Computed values

[DFT-HSE06] (0 0 1)-oriented ScTaGa surface (#129), 14.9 Å film (remark: doubtful): density of states within about 0.2 eV of the Fermi level = 0.341 states/eV per atom